Calculated properties

Q: What does MACE-MPA-0 (machine-learned potential) give for MoCeSi (P4/nmm)?
A: The formation energy is -0.41 eV per atom.

Q: What does LAK give for Pb2CdBa (Amm2) (remark: doubtful: it includes the strain energy of another functional's geometry)?
A: The formation energy is -0.23 eV per atom.

Q: What does PBE+D3(BJ) give for AuGaSSe (P-6m2)?
A: The formation energy is -0.11 eV per atom.

Q: What does SevenNet-0 (machine-learned potential) give for Li2Ti (P63/mmc)?
A: The formation energy is 0.29 eV per atom.

Task: estimate the PET-OMat-S (machine-learned potential) result for Pd2NCl (P-4m2).
Answer: formation energy 0.15 eV per atom

Task: estimate the PET-OMat-S (machine-learned potential) result for Ni3IrSi4 (Pm).
Answer: formation energy -0.53 eV per atom

Task: estimate the AM05 result for TiGeO4 (Pmn21) (remark: doubtful: it includes the strain energy of another functional's geometry).
Answer: formation energy -2.33 eV per atom

Q: What does rev-vdW-DF2 give for GeSe2 (germanium diselenide) (Pa-3)?
A: The formation energy is -0.10 eV per atom.
In the lab, GeSe2 (phase not stated) shows a formation enthalpy of -93.2 kJ/mol (single crystal, 298.15 K, mean of two discrepant calorimetric methods, uncertainty 12 kJ/mol, fluorine combustion).

Task: estimate the MACE-MPA-0 (machine-learned potential) result for TiAl2BaO6 (P4/mmm).
Answer: formation energy -2.66 eV per atom

Q: What does DFT (LDA) give for Re2Mo2S7Se (P3m1) (remark: doubtful: it includes the strain energy of another functional's geometry)?
A: The formation energy is -0.74 eV per atom.

Task: estimate the PBE+D3(BJ) result for Mo2TiS5Se (P3m1).
Answer: formation energy -1.04 eV per atom

Task: estimate the DFT (PBE) result for MoTiN (C2).
Answer: formation energy -0.84 eV per atom

Task: estimate the DFT (r2SCAN) result for TaNbSi2 (P4/mmm).
Answer: formation energy -0.14 eV per atom

Q: What does DFT (LDA) give for Ti2SnBaO6 (P4/mmm) (remark: doubtful: it includes the strain energy of another functional's geometry)?
A: The formation energy is -2.99 eV per atom.

Q: What does MACE-MPA-0 (machine-learned potential) give for ZnIn2P2I2 (R3m) (remark: doubtful: it includes the strain energy of another functional's geometry)?
A: The formation energy is -0.18 eV per atom.

Task: estimate the DFT (PBE) result for Fe3Ni3Cd2C2 (P4mm).
Answer: formation energy 0.07 eV per atom

Task: estimate the DFT (r2SCAN) result for GaIn7PSb7 (Cm).
Answer: formation energy -0.24 eV per atom

Task: estimate the DFT (PBE) result for Na6LiAgS4 (C2/m) (remark: doubtful: it includes the strain energy of another functional's geometry).
Answer: formation energy -1.07 eV per atom

Q: What does DFT (PBEsol) give for Nb3TaC3 (R3m) (remark: doubtful: it includes the strain energy of another functional's geometry)?
A: The formation energy is -0.64 eV per atom.

Q: What does SevenNet-0 (machine-learned potential) give for TaLaCa2O6 (Pmm2)?
A: The formation energy is -2.98 eV per atom.

Q: What does PET-MAD-S 1.6 (machine-learned potential) give for PdLiKBr4 (Pmmm)?
A: The formation energy is -1.29 eV per atom.

Task: estimate the DFT (LDA) result for Sn3PbO4 (Cm) (remark: doubtful: it includes the strain energy of another functional's geometry).
Answer: formation energy -1.38 eV per atom

Q: What does vdW-DF give for Ni2Ti2NbSi3 (Pm)?
A: The formation energy is -0.31 eV per atom.

Task: estimate the PBE+D3(BJ) result for Nb2Se3Te (P3m1).
Answer: formation energy -0.74 eV per atom